Computed values

| Formula | Symmetry | System | Method | Remark | Result |
|---|---|---|---|---|---|
| the gas-phase dissociative ionization e⁻ + InCl2(NHtBu) → InCl(NHtBu) + Cl⁺ + 2 e⁻ | - | - | B2GP-PLYP-D3(BJ)//ωB97X-D3(BJ) | not checked against measurements | thermochemical threshold at 0 K 16.68 eV |
| amorphous Si3N4 with 4.3 NH2 and 4.3 NH per nm² | - | etch step (*N)3Si(NH2) + HF(g) + HF(g) → (*N)2SiF(NH2) + *NH + HF(g) (HF breaking the Si-N back bond, with a second HF as the proton's relay), at a site where one Si atom starts bonded to N at 1.73, N at 1.73, N at 1.79, N at 1.79 Å, 1.16 nm² cell | transition-state theory on rev-vdW-DF2//r2SCAN+rVV10 | r2SCAN+rVV10 missed its lab check on barriers; a higher saddle may lie on the way; its edge-sharing tetrahedra may be unusually reactive; one patch of a glass that a learned potential made; one site of one small amorphous model; the saddle may be that of another motion; the surface is metastable, as it has a lower form | log10 of the first-order rate constant in s⁻¹ for reaction of the adsorbed reactant at 25 °C 0.8; log10 of the first-order rate constant in s⁻¹ for reaction of the adsorbed reactant at 250 °C 5.8; log10 of the first-order rate constant in s⁻¹ for reaction of the adsorbed reactant at 600 °C 8.5 |
| adsorbate-free Ru(0001) | - | O atom (bonded to H and Si, and to Ru of the surface) of intact adsorbed SiMe3(OH), coverage 0.99 per nm² | RPBE ΔSCF on r2SCAN+rVV10 geometries | not checked against measurements | core-level O 1s binding-energy shift (relative to O bonded to H and Si in gaseous SiMe3(OH), after adding the adsorbate-free surface's work function) -0.83 eV |
| beta-gallium(III) oxide | C2/m | gallium monovacancy, on the Ga site with 4 O neighbours at a mean 1.84 Å, net spin 1 μB at charge 0 and 2 μB at charge -1, in a metastable form at charge 0 | r2SCAN meta-GGA | one charge is never the lowest (negative U); may be a broken-symmetry spin state; this method missed its lab check | (−/0) acceptor level above the valence band 0.43 eV; (−/0) acceptor level below the conduction band 2.59 eV |
| (Ga, Nb) co-doped monoclinic Hf0.5Zr0.5O2 (P21/c) with 12.5% Ga and 12.5% Nb on the cation sites | - | stress-free, one quasi-random Hf12Zr12Ga4Nb4O64 cell | GGA-PBEsol | not checked against measurements | computed energy gap (counting any defect levels) 2.90 eV |
| reaction SeHBr(g) + e⁻ → SeH⁺(g) + Br(g) + 2e⁻ | - | - | r2SCAN-D4//ωB97X-D3(BJ) | not checked against measurements | thermochemical threshold at 0 K 11.96 eV |
| isolated niobium atom on a free-standing hexagonal BN monolayer with a divacancy | - | at the transition state for passing through | r2SCAN+rVV10 | - | distance from the sheet's mid-plane 0.00 angstrom; net Bader charge of Nb 1.56 e; Hirshfeld-partitioned spin magnetization on Nb 0.82 μB; total spin magnetic moment 1 μB; r_min(Nb–N) 1.95 angstrom; r_min(Nb–B) 2.21 angstrom |
| GaN(0001)-2x2 (N adatoms, otherwise H-covered) | - | reaction NH2* + H* → NH3(g) (recombinative desorption) at an adatom and the nearest rest atom (N-H and Ga-NH2), 1.05 nm² cell | r2SCAN+rVV10 | - | ΔE_ZPE of activation -0.10 eV; zero-point vibrational energy (ZPVE) correction to the reaction energy for forming the separated products -0.06 eV |
| Ir(111) slab with a p(2×2) array of O adatoms in threefold fcc positions (¼ monolayer) | - | surface Ir atom (bonded to 9 Ir, and to C of the adsorbate; 1.1 Å below the adsorbate-free surface's top heavy atom) beside intact adsorbed CoCp(CO)2, coverage 0.98 per nm² | r2SCAN+rVV10 | partly dissociated, with a bond stretched by over 18%; at best metastable, as a reacted form is lower; a bond of the surface opens | shortest Ir-Ir bond distance 2.68 angstrom; max. Ir-Ir bond distance 2.84 angstrom; Ir(surface)-C(adsorbate) bond distance 1.94 angstrom |
| the (210) twin boundary in monoclinic HfO2 | - | - | r2SCAN meta-GGA | not checked against measurements; a lower structure may exist | W_sep 2.26 J m-2 |
| Ba + Ir system (two neutral atoms in free space) | - | lowest electronic state found, relative to the separate atoms | scalar-relativistic r2SCAN | not checked against measurements; lacks spin-orbit coupling, which matters here | E_int at R = 2 Å -2.785 eV; E_int at R = 2.2 Å -3.878 eV |
| a-InZnO (In:Zn = 1:1) | - | O atom (bonded to 3 In and 1 Zn; 3.40 Å from the defect) at an O vacancy (charge 0; the missing O was bonded to 2 In and 1 Zn; nearest metals Zn at 1.7 Å, In at 1.7 Å, In at 2.1 Å, In at 3.2 Å and In at 3.4 Å) | LAK on r2SCAN geometries | such values missed their lab check; a learned potential made the glass | ¹⁷O QCC (C_Q) -1.19 MHz |
| third transition state in the aqueous cleavage of the Si-O bond of Si(OSiH3)F2-OSiH3 (a cluster model of SiO2) by water (helped by ethylenediamine) | - | 3 further explicit waters, etchant at 1 mol/L, associative path; at this point: H transfer | ωB97M-V/SMD//B3LYP-D4 | - | WBI(Si–O_leaving) 0.68; IAO charge on the central Si atom 1.91 e; IAO partial charge of the leaving oxygen atom -1.02 e |
| interstitially incorporated Al in amorphous Y2Si2O7 | - | charge +1, mean over cells | r2SCAN+rVV10 on r2SCAN geometries | not checked against measurements; a learned potential made the glass; a lower path may be missing; charge or spin leaves the guest in some cells; an electronic state is unsure | effective migration barrier over 10 Å, measured from the lowest site 4.26 eV |
| reaction OsO4(g) + e⁻ → OsO3⁺(g) + O(g) + 2e⁻ | - | - | PBE0-D3(BJ)//ωB97X-D3(BJ) | not checked against measurements | thermochemical threshold at 0 K 15.61 eV |
| the reaction Si2H6* + I* → SiH3SiH2* + HI* on Si-terminated tetragonal MoSi2(112) | - | - | r2SCAN+rVV10//rev-vdW-DF2 | the same calculation in rev-vdW-DF2 missed its lab check | activation barrier from reactants adsorbed at infinite separation 1.12 eV |
| gaseous MgCpH | - | name: (cyclopentadienyl)hydridomagnesium | ωB97M-V without VV10//ωB97X-D3(BJ) | - | net dipole moment 1.27 D |
| diamond cubic silicon | - | bromine on a lattice site, charge +1, no free-carrier scattering, 1e20 defects/cm³ | r2SCAN + T-matrix and Boltzmann transport | this method missed its lab check on dopants that give free carriers; rough, as its electronic state depends on the k-points | phonon thermal conductivity at 200 K 86.0 W/m-K; phonon thermal conductivity at 400 K 50.7 W/m-K; phonon thermal conductivity at 600 K 37.0 W/m-K |
| Ga–P oxidation by Br2(aq) in GaP modeled as the GaCl2(H2O)-PH2 cluster | - | 3 further explicit waters, etchant at 1 mol/L, multistep oxidation | ωB97M-V/SMD//B3LYP-D4 | this method missed its lab check; the change with temperature is unreliable; the metal has fewer neighbors than in many solids, so may react far more easily than its film; the metal may hold too few waters; ωB97M-V's barriers on metals are below measured ones | overall free-energy barrier ΔG‡ (80 °C, largest climb from the reactants or any earlier minimum) 48.1 kJ mol⁻¹; log10 of the per-bond transition state theory rate in s⁻¹ at 80 °C in 1 M etchant 5.7 |
| amorphous 1:4:1 indium-gallium-zinc oxide | - | Ga atom (bonded to 4 O; 3.57 Å from the defect) at an O vacancy holding two H (charge +2; as one H on metal and a hydroxyl; the missing O was bonded to 1 In and 2 Ga; nearest metals Ga at 1.6 Å, Ga at 2.0 Å, In at 2.6 Å, Ga at 3.2 Å and Ga at 3.3 Å) | r2SCAN meta-GGA | not checked against measurements; a learned potential made the glass; without the cell's charged background, about 0.2 eV higher per unit of positive charge; with the core hole its sign may differ | Ga 1s BE shift (initial state only) vs. mean Ga BE of the defect-free film 0.48 eV; Ga 1s binding energy shift without final-state effects, relative to the same atom in the absence of the defect 0.16 eV |
| the reaction TiCl* + H* → Ti* + HCl* on Si/Ti-terminated C54-TiSi2(131) (axes a < b < c) | - | - | rev-vdW-DF2 | this method missed its lab check; freeing the products takes more than this barrier; no saddle, and the path may rise further; a reactant or product has no intact minimum | peak energy of the proposed reaction pathway with respect to the separately adsorbed reactants 2.11 eV |
| low-density non-crystalline InGaZnO4 (mass density 5.24 g/cm³) | - | O atom (bonded to 2 In, 1 Ga and 1 Zn; 2.68 Å from the defect) at an O vacancy (charge 0; the missing O was bonded to 2 In and 2 Zn; nearest metals In at 1.7 Å, Zn at 1.9 Å, In at 2.1 Å, Zn at 2.1 Å and Ga at 3.4 Å) | HSE06 on r2SCAN geometries | such values missed their lab check; a learned potential made the glass | ¹⁷O QCC (C_Q) 2.22 MHz |
| Y-doped ferroelectric HfO2 (Pca21, 12.5% cation substitution, 3.12% of O sites vacant for charge compensation) with dopants filling adjacent (001) cation planes one after another | - | stress-free, Hf28Y4O62 cell | r2SCAN+rVV10 | not checked against measurements; a more distorted form of the stress-free polar phase is lower | mean electronic dielectric constant 4.60 |
| scandium trialuminide | Pm-3m | gallium incorporated on the scandium sublattice | r2SCAN meta-GGA | not checked against measurements | E_sol(Ga), μ_Ga = E_bulk(Ga), μ_Sc = E_bulk(Sc) 2.97 eV |